First-principles data

[r2SCAN, from the Fermi surface] orthorhombic Sc3HfN4 in Cmmm: ⟨ħω_p⟩ = 5.23 eV
[r2SCAN, from the Fermi surface] tetragonal RbSrNb2O6 in P4/mmm: ⟨ħω_p⟩ = 3.66 eV
[r2SCAN+rVV10, from the Fermi surface] triclinic Cs3Te2Se2 in P-1: ⟨ħω_p⟩ = 2.15 eV
[r2SCAN+rVV10, from the Fermi surface] orthorhombic Ba3HgTl in Cmcm: ⟨ħω_p⟩ = 2.62 eV
[r2SCAN, from the Fermi surface] B2 NiAl: ⟨ħω_p⟩ = 7.34 eV
[r2SCAN, from the Fermi surface] LiTiPt2 in I4/mmm: ⟨ħω_p⟩ = 4.63 eV
[r2SCAN, from the Fermi surface] Pd2In3 in P-3m1: ⟨ħω_p⟩ = 5.75 eV
[r2SCAN+rVV10, from the Fermi surface] monoclinic Sc4Se3S2 in C2/m: ⟨ħω_p⟩ = 3.29 eV
[r2SCAN, from the Fermi surface] orthorhombic ZrNbB2 in Amm2: ⟨ħω_p⟩ = 4.62 eV
[r2SCAN, from the Fermi surface] tetragonal Sr3Ru2O7 in I4/mmm: ⟨ħω_p⟩ = 2.82 eV
[r2SCAN, from the Fermi surface] monoclinic Ho2Ir2Si in C2/c: ⟨ħω_p⟩ = 2.88 eV
[r2SCAN, from the Fermi surface] orthorhombic Sc2HfSe4 in Cmmm: ⟨ħω_p⟩ = 3.86 eV
[r2SCAN, from the Fermi surface] Li6Cd3Tl in P21/m: ⟨ħω_p⟩ = 5.04 eV
[r2SCAN, from the Fermi surface] cubic Y4MgCu in F-43m: ⟨ħω_p⟩ = 1.13 eV
[r2SCAN, from the Fermi surface] monoclinic SrRhBi in P21/c: ⟨ħω_p⟩ = 1.91 eV
[r2SCAN, from the Fermi surface] orthorhombic MgPd3Sn in Cmcm: ⟨ħω_p⟩ = 6.10 eV